Calculated properties

r2SCAN with semicore states predicts that an O atom (bonded to 4 In at 2.10 to 2.19 Å) in amorphous In-Ga-Zn oxide (In:Ga:Zn = 10:1:1) (defect-free, quenched sample 3) (remark: such values missed their lab check; a learned potential made the glass) has a C_Q (e²qQ/h) of ¹⁷O of -1.91 MHz. HSE06 on r2SCAN geometries predicts that an O atom (bonded to 2 Ga and 1 Zn at 1.89 to 2.02 Å) in non-crystalline InGaZnO4 formed by cooling at 3 kelvin per picosecond (quenched structure 3, no defects) (remark: such values missed their lab check; a learned potential made the glass) has a C_Q (e²qQ/h) of ¹⁷O of -1.88 MHz. HSE06 on r2SCAN geometries gives an O atom (bonded to 1 In, 1 Ga and 1 Zn at 1.79 to 2.15 Å) in amorphous multicomponent oxide with In, Ga and Zn cations in a mole ratio of 1:2:1 (quenched structure 4, no defects) (remark: such values missed their lab check; a learned potential made the glass) a C_Q (e²qQ/h) of ¹⁷O of 5.83 MHz. r²SCAN predicts that an O atom (bonded to 3 In; 3.13 Å from the defect) at interstitial H (charge -1; as a hydroxyl; nearest metals In at 2.6 Å, In at 2.7 Å, In at 2.8 Å, In at 2.9 Å and In at 3.0 Å) in non-crystalline In2O3 (remark: such values missed their lab check; a learned potential made the glass; metals trap two of the electrons, and in HSE06 such forms are almost never as stable as charge +1; includes a lasting rearrangement of the glass) has a C_Q (e²qQ/h) of ¹⁷O of 3.97 MHz and an asymmetry parameter of the nuclear quadrupole interaction of 0.28. LAK on r2SCAN geometries predicts that an O atom (bonded to 1 In and 2 Ga; 3.06 Å from the defect) at an O vacancy (charge +2; the missing O was bonded to 2 In and 1 Zn; nearest metals In at 2.2 Å, In at 2.5 Å, Zn at 2.7 Å, Ga at 3.4 Å and Ga at 3.5 Å) in amorphous multicomponent oxide with In, Ga and Zn cations in a mole ratio of 1:3:2 (remark: such values missed their lab check; a learned potential made the glass; includes a lasting rearrangement of the glass) has a C_Q (e²qQ/h) of ¹⁷O of 3.87 MHz. LAK on r2SCAN geometries predicts that an O atom (bonded to 1 In and 3 Zn; 3.25 Å from the defect) at an O vacancy holding one H (charge +1; as H on metal; the missing O was bonded to 4 Zn; nearest metals Zn at 1.9 Å, Zn at 2.1 Å, Zn at 2.4 Å, Zn at 2.8 Å and Zn at 2.9 Å) in amorphous multicomponent oxide with In, Ga and Zn cations in a mole ratio of 1:1:4 (remark: such values missed their lab check; a learned potential made the glass) has a C_Q (e²qQ/h) of ¹⁷O of -1.89 MHz. r²SCAN gives an O atom (bonded to 3 In and 1 Zn; 3.49 Å from the defect) at an O vacancy holding one H (charge -1; as H on metal; the missing O was bonded to 3 In and 1 Zn; nearest metals In at 1.9 Å, Zn at 2.3 Å, In at 2.3 Å, In at 2.5 Å and In at 3.7 Å) in amorphous multicomponent oxide with In, Ga and Zn cations in a mole ratio of 5:1:3 (remark: such values missed their lab check; a learned potential made the glass; it may ionize in a larger cell; metals trap two of the electrons, and in HSE06 such forms are almost never as stable as charge +1) a C_Q (e²qQ/h) of ¹⁷O of 2.16 MHz and an asymmetry parameter of the nuclear quadrupole interaction of 0.70. HSE06 on r2SCAN geometries gives an O atom (bonded to 2 In and 1 Ga; to 2 In and 2 Ga without the defect; 2.51 Å from the defect) at an O vacancy holding one H (charge -1; as H on metal; the missing O was bonded to 2 In and 1 Ga; nearest metals In at 1.7 Å, In at 1.8 Å, In at 2.1 Å, In at 3.0 Å and In at 3.6 Å) in amorphous multicomponent oxide with In, Ga and Zn cations in a mole ratio of 4:1:1 (remark: such values missed their lab check; a learned potential made the glass; it may ionize in a larger cell; metals trap two of the electrons, and in HSE06 such forms are almost never as stable as charge +1) a C_Q (e²qQ/h) of ¹⁷O of 4.72 MHz.